{"formula": "AlN", "case": "zirconium substitutional on aluminum paired with a scandium substitutional on aluminum (ZrAl–ScAl), charge 0, spin 1/2, about C1 symmetry, nucleus: N with 2 Al at 1.83 to 1.84 Å, 1 Zr at 2.04 Å and 1 Sc at 2.06 Å, 2.04 Å from the atom with the most spin", "xc": "r2SCAN on HSE06 geometries", "quadrupole coupling eQVzz/h of ¹⁴N [MHz]": 0.87, "net spin on the atom (in its Voronoi cell) [electrons]": 0.051}